Simulation summary

tetragonal Ba-Zn compound BaZn$_{4}$ (I4/mmm) by the learned potential PET-MAD, at its own relaxed structure and not DFT's -> MLIP-relaxed volume 21.68 Å³/atom, MLIP formation energy (MLIP-relaxed structures) -0.224 eV per atom, MLIP energy above competing phases (MLIP-relaxed structures) 42 meV per atom
cubic Ce-Mg-Cu compound CeMgCu$_{4}$ (F$\bar{4}$3m) by r²SCAN -> magnetic moment per atom 0.00 Bohr magnetons per atom
monoclinic zinc titanium telluride Zn$_{2}$TiTe$_{4}$ (P2) by r²SCAN+rVV10 -> formation enthalpy -0.60 eV per atom
tetragonal indium titanium nitride InTi$_{3}$N$_{3}$ (P4/mmm) by r²SCAN -> density ρ 5.50 g/cm3, E$_{compound}$ − E$_{competing}$ phases 209 meV per atom, atomisation energy per atom 5.86 eV per atom, electronic density of states at the Fermi level N(E$_{F}$) 0.37 per eV per atom